First-principles data

Compound & Symmetry & System & Theory & Remark & Result \\
\hline
Ca2SrUO6 & R-3 & - & PBEsol & - & C33 146.4 GPa; C44 45.37 GPa; VRH Poisson's ratio 0.295; polycrystalline longitudinal elastic wave velocity v_l 5.508 km/s; transverse wave speed c_T in a polycrystalline solid 2.971 km/s; Debye characteristic temperature from elastic data 395.8 K \\
HLaO & F-43m & - & RPA@r²SCAN & doubtful: it includes the strain energy of another functional's geometry & formation energy per atom -2.3 eV atom⁻¹ \\
MnCo2Pb & Fm-3m & +1.5% uniaxial strain along [001], other dimensions held & r2SCAN & - & near-Fermi-level density of states (DOS, window half-width ≈ 0.2 eV) 0.710 states/eV per atom; average electron speed at the Fermi level 3.737 10⁵ m/s; spin polarization around the Fermi energy -31.86 %; maximum local spin moment 3.618 μB; strain energy per atom 2.013 meV atom⁻¹; uniaxial stress σ (positive in tension) 2.784 GPa \\
trimanganese silicide & Pm-3n & - & WC & doubtful & near-Fermi-level density of states (DOS, window half-width ≈ 0.2 eV) 1.457 states/eV per atom \\